When cubic CdS (F$\bar{4}$3m, #216) (pure shear stress on the (111) plane in the [1$\bar{1}$0] direction) is calculated with DFT-r2SCAN, the normal strain ε$_n$ across the shear plane at γ = 21% is -1.1 %, the normal strain ε$_n$ across the shear plane at γ = 24.5% is -1.6 %, the normal strain ε$_n$ across the shear plane at γ = 28% is -2.2 %, the normal strain ε$_n$ across the shear plane at γ = 31.5% is -2.8 %, the normal strain ε$_n$ across the shear plane at γ = 35% is -3.2 % and the normal strain ε$_n$ across the shear plane at γ = 36.8% is -3.4 %.